First-principles data

Formula	Space group	System	Method	Remark	Result	experiment
rhombohedral Ba3CaSr4Cd8	R3m	-	PET-OMat-S (machine-learned potential)	doubtful: it relaxed to a cell whose proportions differ from the given one's by over 8%	formation energy -0.21 eV/atom	-
ZnS	P3m1	Sc substituting for Zn (site 1 of 8), 1 in 24	HSE06	-	computed widest gap near the Fermi level 3.151 eV; computed gap between filled and empty levels 0.000 eV; net spin moment of the cell 1 μB; largest spin moment on one atom 0.378 μB	undoped ZnS (phase not stated): band gap 3.68 eV (300 K)
tetragonal HfPd2In	P4/mmm	neutral indium antisite on the palladium site, 32-atom cell, μi = μi(pure element)	MACE-MPA-0 (machine-learned potential)	-	formation energy 1.56 eV	-
rhombohedral Ti3VCN3	R3m	(11-20) face, t_film = 7.4 Å	HSEsol	-	density of states within about 0.2 eV of the Fermi level 0.305 states/eV per atom	-
orthorhombic Y2Ta3NbGe4	C222	-	r2SCAN	-	formation energy -0.63 eV/atom	-
Mn2SnS6	C2/m	-	PBEsol+DMFT	-	largest lasting moment of a d shell in the paramagnet 3.222 μB; largest instantaneous moment of a d shell 3.448 μB	-
orthorhombic AgPd7Al	Imm2	-	LDA	-	computed band gap 0.00 eV	-
monoclinic PdAu3Cu2Sn8	Pm	-	r2SCAN	-	density of states within about 0.4 eV of the Fermi level 0.358 states/eV per atom; energy of mixing from Pd2CuSn4 and Au2CuSn4 in the R-3m structure -2.630 meV/atom	-
hexagonal Ce3CoAlS7	P6_3	-	PBEsol	-	lattice constant a 9.482 Å; lattice constant c 6.193 Å	-
NiPdAl2Pb2	P-4m2	-	PBEsol	-	computed band gap 0.00 eV	-
orthorhombic HfTe3Se	Ama2	-	r2SCAN+SOC	-	volume 30.5 Å³/atom	-
LaYRhCu	-	thin film exposing the (110) face, around 10 angstroms thick, outermost lanthanum swapped out for scandium	HSE06	-	computed band gap 0.00 eV	-